First-principles data

r²SCAN+rVV10 run on RbK3Au2Sb2 in Pm, 197Au Mössbauer spectrum finished: quadrupole splitting (Au) = -5.12 mm/s, field gradient Vzz (Au) = -48.3 ×10²¹ V/m², field gradient's asymmetry (Au) = 0.03
r²SCAN run on Ir3SrSi7 in R-3c, recoil-free γ-ray resonance absorption by iridium-193 finished: quadrupole splitting (Ir) = 1.03 mm/s, field gradient Vzz (Ir) = 5.96 ×10²¹ V/m², field gradient's asymmetry (Ir) = 0.88
r²SCAN run on SnAgAu2 in Pmmn, recoil-free γ-ray resonance absorption by gold-197 finished: quadrupole splitting (Au) = -0.76 mm/s, field gradient Vzz (Au) = -7.02 ×10²¹ V/m², field gradient's asymmetry (Au) = 0.39
r²SCAN+rVV10 run on AuCs6H3Br2 in C2/m, recoil-free γ-ray resonance absorption by gold-197 finished: quadrupole splitting (Au) = 0.28 mm/s, field gradient Vzz (Au) = 2.68 ×10²¹ V/m², field gradient's asymmetry (Au) = 0.02
r²SCAN run on IrRh3Sr2Ge4 in P-4m2, recoil-free γ-ray resonance absorption by iridium-193 finished: quadrupole splitting (Ir) = 0.58 mm/s, field gradient Vzz (Ir) = 3.77 ×10²¹ V/m², field gradient's asymmetry (Ir) = 0.00
r²SCAN run on Pd2IrCoLa8 in P2/m, recoil-free γ-ray resonance absorption by iridium-193 finished: quadrupole splitting (Ir) = -3.89 mm/s, field gradient Vzz (Ir) = -22.4 ×10²¹ V/m², field gradient's asymmetry (Ir) = 0.90
r²SCAN run on LaIrGe in P63/mmc, 193Ir Mössbauer spectrum finished: quadrupole splitting (Ir) = 4.34 mm/s, field gradient Vzz (Ir) = 28.1 ×10²¹ V/m², field gradient's asymmetry (Ir) = 0.00
r²SCAN run on ZnAuTi4N2 in P-6m2, recoil-free γ-ray resonance absorption by gold-197 finished: quadrupole splitting (Au) = -4.10 mm/s, field gradient Vzz (Au) = -38.6 ×10²¹ V/m², field gradient's asymmetry (Au) = 0.00
r²SCAN+rVV10 run on IrNiSb6 in C2/m, recoil-free γ-ray resonance absorption by iridium-193 finished: quadrupole splitting (Ir) = -0.62 mm/s, field gradient Vzz (Ir) = -3.89 ×10²¹ V/m², field gradient's asymmetry (Ir) = 0.47
r²SCAN run on Ca2Rh3IrGa4 in P-4m2, 193Ir Mössbauer spectrum finished: quadrupole splitting (Ir) = 4.01 mm/s, field gradient Vzz (Ir) = 26.0 ×10²¹ V/m², field gradient's asymmetry (Ir) = 0.00
r²SCAN run on IrTaO4 in I41md, 193Ir Mössbauer spectrum finished: quadrupole splitting (Ir) = -3.46 mm/s, field gradient Vzz (Ir) = -21.9 ×10²¹ V/m², field gradient's asymmetry (Ir) = 0.41
r²SCAN run on Ga2AuNb3 in Cmmm, recoil-free γ-ray resonance absorption by gold-197 finished: quadrupole splitting (Au) = -3.11 mm/s, field gradient Vzz (Au) = -29.0 ×10²¹ V/m², field gradient's asymmetry (Au) = 0.27
r²SCAN run on YRhIrGe2 in P4/nmm, 193Ir Mössbauer spectrum finished: quadrupole splitting (Ir) = 1.18 mm/s, field gradient Vzz (Ir) = 7.65 ×10²¹ V/m², field gradient's asymmetry (Ir) = 0.00
r²SCAN run on ZnAu2Sb in C2/m, recoil-free γ-ray resonance absorption by gold-197 finished: quadrupole splitting (Au) = 0.78 mm/s, field gradient Vzz (Au) = 6.54 ×10²¹ V/m², field gradient's asymmetry (Au) = 0.90
r²SCAN run on IrHfInO6 in P42nm, recoil-free γ-ray resonance absorption by iridium-193 finished: quadrupole splitting (Ir) = 3.73 mm/s, field gradient Vzz (Ir) = 24.1 ×10²¹ V/m², field gradient's asymmetry (Ir) = 0.17
r²SCAN run on Zr2AgAu in P4mm, 197Au Mössbauer spectrum finished: quadrupole splitting (Au) = -1.90 mm/s, field gradient Vzz (Au) = -17.9 ×10²¹ V/m², field gradient's asymmetry (Au) = 0.00